[vdW-DF2] TiSe₃ (titanium triselenide) (Cmcm, #63), (010) biaxial strain, ε = -1.2%: density of states within about 0.2 eV of the Fermi energy = 0.129 states/eV per atom
[r2SCAN+D3(BJ)] C₄H₁₀N₂S₄ (P2₁/c, #14), at p = 2 GPa: a-axis length = 3.797 Å, lattice constant b = 9.329 Å, unit cell dimension c = 12.43 Å, ρ = 1.624 g/cc, mean NN distance = 1.217 Å, minimum first-shell coordination distance d_min of H = 1.021 Å
[HSE] HfAl₂PbO₆ (Amm2, #38): calculated VBM–CBM gap = 4.79 eV
[r²SCAN] FeRh₂Nb (P4/mmm, #123) (remark: doubtful: the cell is unstable against strain in DFT): elastic stiffness constant C11 = 202.1 GPa, elastic stiffness constant C12 = 303.2 GPa, elastic stiffness constant C13 = 138.9 GPa, elastic stiffness constant C33 = 392.3 GPa, elastic stiffness constant C44 = 75.61 GPa